Computed values

perovskite cell of 4 SrTiO3 units with 1 of its strontium atoms replaced by cadmium, stress-free, space group P1, pseudocubic axes a ≤ b ≤ c by PBEsol (remark: not checked against measurements; functionals disagree on how polar it is; the cell is polar, so this may be a frozen ferroelectric's response; omits the quantum motion that keeps real SrTiO3 non-polar; includes local shifts around the defects) => polarization P from ionic displacements and formal charges 11.8 μC cm⁻²
perovskite SrTiO3 with 1 Hf for Ti in 4 formula units, (001) film clamped to the lattice of SrMoO3, space group P1, pseudocubic axes a ≤ b by PBEsol (remark: not checked against measurements; for one orientation of the dopants; the cell is polar, so this may be a frozen ferroelectric's response; omits the quantum motion that keeps real SrTiO3 non-polar; includes local shifts around the defects) => polarization P from ionic displacements and formal charges 16.0 μC cm⁻²
rutile TiO2 with 2 Ti replaced by Al and 1 oxygen vacancy in a supercell of 8 formula units, lowest arrangement found, (110) film at +2% biaxial strain, space group Cm, the ideal rutile cell's axes a ≤ b by PBEsol (remark: not checked against measurements; the cell is polar, so this may be a frozen ferroelectric's response; undoped rutile TiO2 comes out much too soft; includes local shifts around the defects) => polarization P from ionic displacements and formal charges 16.7 μC cm⁻²
(110)-stacked superlattice of perovskite-structured SrTiO3 and CaTiO3, 1 and 1 cation planes in turn, stress-free, space group P42mc, pseudocubic axes a ≤ b by PBEsol (remark: not checked against measurements; the cell is polar, so this may be a frozen ferroelectric's response; omits the quantum motion that keeps real SrTiO3 non-polar) => polarization P from ionic displacements and formal charges 27.1 μC cm⁻²
TiO2 (anatase, 12 f.u.) with 2 of the Ti sites occupied by B and 1 of the O sites vacant, lowest arrangement found, stress-free, space group P1, the ideal anatase cell's axes a ≤ b by PBEsol (remark: not checked against measurements; an anion lies between two sites, so this means little; the cell is polar, so this may be a frozen ferroelectric's response; includes local shifts around the defects) => polarization P from ionic displacements and formal charges 27.0 μC cm⁻²
perovskite cell of 8 BaTiO3 units with 3 of its titanium atoms replaced by zirconium, one quasi-random cell, stress-free, space group Cm, pseudocubic axes a ≤ b ≤ c by r²SCAN+rVV10 (remark: not checked against measurements; the cell is polar, so this may be a frozen ferroelectric's response; includes local shifts around the defects) => polarization P from ionic displacements and formal charges 17.4 μC cm⁻²
Sr2TiO4 in the Ruddlesden-Popper structure with 1 substitutional Pb on the Sr sublattice per 4-formula-unit cell, stress-free, space group Cm, the ideal Ruddlesden-Popper cell's axes a ≤ b by LDA (remark: not checked against measurements; the cell is polar, so this may be a frozen ferroelectric's response; includes local shifts around the defects) => polarization P from ionic displacements and formal charges 4.1 μC cm⁻²
(Sc, F) co-substituted perovskite SrTiO3 (1 Sc on Ti sites and 1 F on O sites per 4 formula units), lowest arrangement found, stress-free, space group Pm, pseudocubic axes a ≤ b ≤ c by LDA (remark: not checked against measurements; functionals disagree on how polar it is; the cell is polar, so this may be a frozen ferroelectric's response; omits the quantum motion that keeps real SrTiO3 non-polar; includes local shifts around the defects) => polarization P from ionic displacements and formal charges 1.1 μC cm⁻²
perovskite polymorph of PbTiO3, (001) film at +2% biaxial strain, space group Amm2, pseudocubic axes a ≤ b by LDA (remark: not checked against measurements; the cell is polar, so this may be a frozen ferroelectric's response) => polarization P from ionic displacements and formal charges 49.9 μC cm⁻²
rutile TiO2 with 1 Zn for Ti and 2 Ta for Ti in 8 formula units, lowest arrangement found, stress-free, space group Immm, the ideal rutile cell's axes a ≤ b by LDA (remark: not checked against measurements; functionals disagree on whether it's polar; undoped rutile TiO2 comes out much too soft; includes local shifts around the defects) => polarization P from ionic displacements and formal charges 0.0 μC cm⁻²
perovskite cell of 4 SrTiO3 units with 1 of its strontium atoms replaced by zinc, stress-free, space group Pm, pseudocubic axes a ≤ b ≤ c by r²SCAN+rVV10 (remark: not checked against measurements; the cell is polar, so this may be a frozen ferroelectric's response; omits the quantum motion that keeps real SrTiO3 non-polar; includes local shifts around the defects) => polarization P from ionic displacements and formal charges 41.7 μC cm⁻²
rutile TiO2 with 2 Ti replaced by Al and 1 oxygen vacancy in a supercell of 16 formula units, lowest arrangement found, (100) film at 0% biaxial strain, space group Fmm2, the ideal rutile cell's axes by r²SCAN+rVV10 (remark: not checked against measurements; functionals give different space groups; the cell is polar, so this may be a frozen ferroelectric's response; undoped rutile TiO2 comes out much too soft; includes local shifts around the defects) => polarization P from ionic displacements and formal charges 7.6 μC cm⁻²
rutile TiO2 with 2 Ti replaced by Al and 1 oxygen vacancy in a supercell of 16 formula units, lowest arrangement found, (110) film strained 50% of the way to the lattice of RuO2, space group Cm, the ideal rutile cell's axes a ≤ b by LDA (remark: not checked against measurements; the rutile cell can't hold a distortion that may lower it; for one orientation of the dopants; the cell is polar, so this may be a frozen ferroelectric's response; undoped rutile TiO2 comes out much too soft; includes local shifts around the defects) => polarization P from ionic displacements and formal charges 12.9 μC cm⁻²
La/Na co-substituted Sr3Ti2O7 (Ruddlesden-Popper phase, 2 La and 2 Na replacing Sr in 2 f.u.), lowest arrangement found, stress-free, space group Cc, the ideal Ruddlesden-Popper cell's axes a ≤ b by LDA (remark: not checked against measurements; the cell is polar, so this may be a frozen ferroelectric's response; includes local shifts around the defects) => polarization P from ionic displacements and formal charges 11.9 μC cm⁻²
(In, F) co-substituted perovskite SrTiO3 (1 In on Ti sites and 1 F on O sites per 8 formula units), lowest arrangement found, stress-free, space group P1, pseudocubic axes a ≤ b ≤ c by r²SCAN+rVV10 (remark: not checked against measurements; the cell is polar, so this may be a frozen ferroelectric's response; omits the quantum motion that keeps real SrTiO3 non-polar; includes local shifts around the defects) => polarization P from ionic displacements and formal charges 12.2 μC cm⁻²
Ti-site co-substituted SrTiO3 perovskite (1 Y + 1 Ta, 8-f.u. cell), lowest arrangement found, stress-free, space group P1, pseudocubic axes a ≤ b ≤ c by LDA (remark: not checked against measurements; the cell is polar, so this may be a frozen ferroelectric's response; omits the quantum motion that keeps real SrTiO3 non-polar; includes local shifts around the defects) => polarization P from ionic displacements and formal charges 20.7 μC cm⁻²